First-principles data

- RhPt (P4/mmm), (110) surface, 3.8 Å film: DFT (PBE) (remark: doubtful: it includes the strain energy of another functional's geometry) surface energy per unit area 2.10 J/m^2
- Zr3CN2 (Immm, no. 71), (010) slab, 9.2 Å thick: DFT (PBE) (remark: doubtful: it includes the strain energy of another functional's geometry) surface energy per unit area 1.36 J/m^2
- CdZn2SeTe2 (P3m1), (11-20) surface, 8.5 Å film: PET-MAD-S 1.6 (machine-learned potential) surface energy per unit area 0.25 J/m^2
- Ti2CN (R-3m, no. 166), (10-10) slab, 4.3 Å thick: DFT (PBEsol) surface energy per unit area 3.64 J/m^2
- ordered Cd0.5Zn0.5S (R3m, no. 160), (11-20) slab, 8.0 Å thick: PBEsol+D3(BJ) (remark: doubtful: it includes the strain energy of another functional's geometry) surface energy per unit area 0.61 J/m^2
- alpha-SnS (Pnma), (010) surface, 8.1 Å film: PET-OMat-S (machine-learned potential) surface energy per unit area 0.29 J/m^2
- FeB4 (Pnnm, no. 58), (010) slab, 5.3 Å thick: PET-OMat-S (machine-learned potential) surface energy per unit area 3.87 J/m^2
- ZnSiN2 (R-3m, no. 166), (11-20) slab, 8.5 Å thick: DFT (PBE) surface energy per unit area 1.45 J/m^2
- Cs2BrI (P4/mmm), (110) surface, 6.2 Å film: r2SCAN meta-GGA surface energy per unit area 0.14 J/m^2
- CoFe4 (I4/mmm, no. 139), (001) slab, 7.1 Å thick: MEAM (force field) surface energy per unit area 2.52 J/m^2
- galena (PbS) (Fm-3m), (110) surface, 14.6 Å film: DFT (PBEsol) surface energy per unit area 0.50 J/m^2
- ilmenite SnCdO3, (11-20) slab, 8.2 Å thick: DFT (PBEsol) surface energy per unit area 1.15 J/m^2
- clinopyroxene MgGeO3 (C2/c), (001) surface, 7.7 Å film: PBE+D3(BJ) (remark: doubtful: it includes the strain energy of another functional's geometry) surface energy per unit area 1.56 J/m^2
- scheelite-type YAsO4, (001) slab, 11.1 Å thick: WC (remark: doubtful: it includes the strain energy of another functional's geometry) surface energy per unit area 0.83 J/m^2
- ordered Hf0.5Zr0.5O2 (P21, no. 4), (001) slab, 5.2 Å thick: DFT (PBE) (remark: doubtful: it includes the strain energy of another functional's geometry) surface energy per unit area 2.48 J/m^2
- FeB-type HfSi, (100) slab, 10.2 Å thick: r2SCAN+rVV10 (remark: doubtful: it includes the strain energy of another functional's geometry) surface energy per unit area 2.85 J/m^2
- Sb2SSeTe (P21/m, no. 11), (010) slab, 6.1 Å thick: DFT (PBE) (remark: doubtful: the cell's symmetry or starting geometry may have kept it from a lower structure) surface energy per unit area 0.40 J/m^2
- PtPd (P4/nmm, no. 129), (100) slab, 6.9 Å thick: PET-OMAD-S (machine-learned potential) surface energy per unit area 2.00 J/m^2
- CuCa2O2Cl2 (I4/mmm, no. 139), (100) slab, 7.7 Å thick: r2SCAN meta-GGA (remark: doubtful: it includes the strain energy of another functional's geometry) surface energy per unit area 0.82 J/m^2
- η-AuSn4 (Ccce), (001) surface, 10.0 Å film: revPBE surface energy per unit area 0.42 J/m^2
- Cu2ScN2Cl (P-6m2, no. 187), (11-20) slab, 7.9 Å thick: DFT (PBEsol) surface energy per unit area 0.64 J/m^2
- Pd2GdP2 (I4/mmm, no. 139), (100) slab, 6.2 Å thick: SevenNet-0 (machine-learned potential) surface energy per unit area 0.83 J/m^2
- Ca2SrF6 (P-3m1, no. 164), (10-10) slab, 13.6 Å thick: PET-MAD-S 1.6 (machine-learned potential) surface energy per unit area 0.85 J/m^2
- Bi2Mg2Eu (P-3m1, no. 164), (0001) slab, 7.6 Å thick: DFT (PBEsol) surface energy per unit area 0.55 J/m^2
- BiSeI (Pnma, no. 62), (010) slab, 8.4 Å thick: RPBE (remark: doubtful: it includes the strain energy of another functional's geometry) surface energy per unit area 0.08 J/m^2
- Zr2CN (P4/mmm, no. 123), (110) slab, 9.3 Å thick: DFT (PBE) surface energy per unit area 1.38 J/m^2
- InScO3 (R3c, no. 161), (11-20) slab, 10.7 Å thick: MACE-MPA-0 (machine-learned potential) surface energy per unit area 1.26 J/m^2
- Mo2WTa (Fm-3m, no. 225), (110) slab, 9.0 Å thick: r2SCAN+SOC (remark: doubtful: it includes the strain energy of another functional's geometry) surface energy per unit area 3.12 J/m^2
- ordered Ga0.5Al0.5P (P3m1, no. 156), (11-20) slab, 9.6 Å thick: DFT (PBE) (remark: doubtful: it includes the strain energy of another functional's geometry) surface energy per unit area 0.75 J/m^2
- α-quartz GeO2, (0001) slab, 15.2 Å thick: DFT (PBEsol) surface energy per unit area 0.60 J/m^2
- GaAl2Sb3 (Cm), (010) surface, 13.0 Å film: DFT (PBE) (remark: doubtful: it includes the strain energy of another functional's geometry) surface energy per unit area 0.49 J/m^2
- ordered Na1.5Li1.5Sb (P3m1, no. 156), (11-20) slab, 7.6 Å thick: MACE-MPA-0 (machine-learned potential) surface energy per unit area 0.35 J/m^2